First-principles data

Cu₂NiCo [No. 123] by DFT (LDA) → density of states within about 0.4 eV of the Fermi level 1.339 states/eV per atom, spin polarisation near the Fermi level -68.22 %, largest spin moment on one atom 1.473 μB
HfSHBr [No. 160] by r2SCAN+D3(BJ) → lattice constant a 3.513 Å, lattice constant c 19.83 Å, density 6.850 g/cm³, mean distance to the nearest neighbour 2.332 Å, mean distance from S to its 6 nearest neighbours 2.595 Å
Sc₂HfS₄ [No. 65] by MACE-MPA-0 (machine-learned potential) → shear modulus (Hill average) 49.51 GPa, Young's modulus (Hill average) 121.4 GPa, Poisson's ratio (Hill average) 0.226, longitudinal speed of sound in a polycrystal 5.407 km/s, transverse speed of sound in a polycrystal 3.216 km/s, elastic Debye temperature 392.8 K
TaNbPt₂Pd₈ [No. 12], under uniaxial strain of +3% in the [100] direction by DFT-r2SCAN → lattice constant a 8.106 Å, lattice constant b 7.868 Å, lattice constant c 6.136 Å, density 13.62 g/cm³, mean distance to the nearest neighbour 2.721 Å, shortest distance from Pt to its first shell of neighbours 2.709 Å
BaCaTe₂ [No. 194] by WC → volume 36.2 Å³/atom
GaIn₄P₂As₃ [No. 44], +1% (001) biaxial strain by DFT-r2SCAN → volume 26.4 Å³/atom
Al₄AsSbBi₂ [No. 10], under an applied pressure of 2 GPa by N12 → volume 21.6 Å³/atom
Cd₃Mn₃Se₄Te₂ [No. 156] by HISS (remark: not the ground state) → calculated band gap 1.13 eV
In₃GaTeS₃ [No. 6], +1% (001) biaxial strain by DFT-r2SCAN → energy relative to the unstrained cell 0.725 meV/atom, mean in-plane stress, positive in tension 0.452 GPa
ZrCuPdAl [F-43m] by HSE03 → density of states within about 0.2 eV of the Fermi level 0.302 states/eV per atom, mean Fermi velocity 5.290 10⁵ m/s
Ca₂In [No. 139] by DFT-PBEsol → formation energy -0.35 eV/atom
Hf₂AlN [No. 166] by DFT-HSE06 → elastic Debye temperature 404.8 K